First-principles data

compound  space group  system  theory  remark  result
zinc-blende ZnS  F-43m, cubic  Ag$_\text{i}$ center, under the most favourable growth conditions for the dopant, Δμ_Ag = 0 eV relative to the elemental phase  r2SCAN with HSE06 band edges  a lower state may be missing; not checked against measurements  formation energy E$_{f}$ of the defect with charge +1 for a Fermi level at the top of the valence band 0.68 eV; formation energy E$_{f}$ of the defect with charge 0 for a Fermi level at the top of the valence band 3.86 eV; formation energy E$_{f}$ of the defect with charge -1 for a Fermi level at the top of the valence band 6.92 eV; defect formation enthalpy with the Fermi energy at midgap 2.37 eV
baddeleyite (ZrO$_{2}$)  -  W$_\text{i}$ center, using elemental reference phases for the atomic chemical potentials  DFT-HSE06  a lower state may be missing; a hybrid suits this metal reservoir poorly; not checked against measurements  formation energy E$_{f}$ of the defect with charge -2 for a Fermi level at the top of the valence band 16.46 eV
luzonite Ga3AlAs4  P-43m  interstitial Ta, an ordered alloy, in the growth that favours it most, with chemical potentials relative to the elements of -0.51 eV for Ta  r2SCAN with HSE06 band edges  a lower state may be missing; an unsure finite-size correction; not checked against measurements  formation energy E$_{f}$ of the defect with charge +4 for a Fermi level at the top of the valence band 3.43 eV; formation energy E$_{f}$ of the defect with charge +3 for a Fermi level at the top of the valence band 2.88 eV
cubic Sc$_{2}$O$_{3}$  -  Co$_\text{i}$ center, under the most favourable growth conditions for the dopant, Δμ_Co = 0 eV relative to the elemental phase  r2SCAN with HSE06 band edges  a lower state may be missing; an unsure finite-size correction; not checked against measurements  formation energy E$_{f}$ of the defect with charge +4 for a Fermi level at the top of the valence band -4.57 eV
alpha-Ga2O3  R-3c  Re on Ga's site, in the growth that favours it most, with chemical potentials relative to the elements of 0 eV for Re and -1.48 eV for Ga  r2SCAN with HSE06 band edges  not checked against measurements  formation energy E$_{f}$ of the defect with charge +3 for a Fermi level at the top of the valence band -6.01 eV; formation energy E$_{f}$ of the defect with charge +2 for a Fermi level at the top of the valence band -4.20 eV; formation energy E$_{f}$ of the defect with charge +1 for a Fermi level at the top of the valence band -1.91 eV; defect formation enthalpy with the Fermi energy at midgap 0.41 eV
zinc-blende ZnSe  F-43m  Sr on Zn's site, in the growth that favours it most, with chemical potentials relative to the elements of -3.01 eV for Sr and 0 eV for Zn  r2SCAN with HSE06 band edges  not converged with the cell's size; not checked against measurements  formation energy E$_{f}$ of the defect with charge 0 for a Fermi level at the top of the valence band 2.02 eV; defect formation enthalpy with the Fermi energy at midgap 2.02 eV
MgZn3Se4  P-43m  Te on Se's site, an ordered alloy, in the growth that favours it most, with chemical potentials relative to the elements of 0 eV for Te and -0.56 eV for Se  r2SCAN with HSE06 band edges  the defect may not keep this charge in a larger cell; not checked against measurements  formation energy E$_{f}$ of the defect with charge +1 for a Fermi level at the top of the valence band 0.59 eV
HfZrO$_{4}$  Cmmm, orthorhombic  Mn$_\text{i}$ center, under the most favourable growth conditions for the dopant, Δμ_Mn = 0 eV relative to the elemental phase  r2SCAN with HSE06 band edges  a lower state may be missing; an unsure finite-size correction; not checked against measurements  formation energy E$_{f}$ of the defect with charge +4 for a Fermi level at the top of the valence band -9.73 eV
GaAl$_{7}$N$_{8}$  Cm, monoclinic  Nb$_\text{Al}$ center, ordered alloy, 4-fold N-coordinated 4b site, mean host bond length 1.89 Å, optimal growth conditions for incorporation on this site, μ(Nb) = -1.36 eV and μ(Al) = -1.97 eV with respect to the elements  r2SCAN with HSE06 band edges  not checked against measurements  formation energy E$_{f}$ of the defect with charge +2 for a Fermi level at the top of the valence band -2.96 eV; formation energy E$_{f}$ of the defect with charge +1 for a Fermi level at the top of the valence band -0.10 eV; formation energy E$_{f}$ of the defect with charge 0 for a Fermi level at the top of the valence band 3.51 eV; formation energy E$_{f}$ of the defect with charge -1 for a Fermi level at the top of the valence band 8.69 eV; defect formation enthalpy with the Fermi energy at midgap 2.27 eV
Ga$_{3}$AlP$_{4}$  P-43m, cubic  As$_\text{Al}$ center, ordered phase of the alloy, optimal growth conditions for incorporation, chemical potentials of 0 eV (As) and -1.49 eV (Al) relative to their elemental references  r2SCAN with HSE06 band edges  not checked against measurements  formation energy E$_{f}$ of the defect with charge +2 for a Fermi level at the top of the valence band -0.19 eV; formation energy E$_{f}$ of the defect with charge +1 for a Fermi level at the top of the valence band 0.63 eV; formation energy E$_{f}$ of the defect with charge 0 for a Fermi level at the top of the valence band 1.93 eV; formation energy E$_{f}$ of the defect with charge -1 for a Fermi level at the top of the valence band 4.21 eV; defect formation enthalpy with the Fermi energy at midgap 1.77 eV
Zn$_{4}$SeS$_{3}$  P-43m, cubic  Fe$_\text{Zn}$ center, ordered phase of the alloy, optimal growth conditions for incorporation, chemical potentials of -0.34 eV (Fe) and -1.19 eV (Zn) relative to their elemental references  r2SCAN with HSE06 band edges  not checked against measurements  formation energy E$_{f}$ of the defect with charge +1 for a Fermi level at the top of the valence band -0.72 eV; formation energy E$_{f}$ of the defect with charge 0 for a Fermi level at the top of the valence band 0.27 eV; formation energy E$_{f}$ of the defect with charge -1 for a Fermi level at the top of the valence band 2.98 eV; defect formation enthalpy with the Fermi energy at midgap 0.27 eV
In$_{3}$AlAs$_{4}$  P-43m, cubic  Li$_\text{i}$ center, ordered phase of the alloy, optimal growth conditions for incorporation, Li chemical potential -0.92 eV relative to its elemental reference  r2SCAN+rVV10 with HSE06 band edges + a hydrogenic model with r2SCAN's band mass  a lower state may be missing; not checked against measurements  formation energy E$_{f}$ of the defect with charge 0 for a Fermi level at the top of the valence band 0.43 eV